Computed values

With DFT (r2SCAN), we obtain for Ti2NbIn (Cmcm) a ΔE$_f$ of -0.2 eV/atom.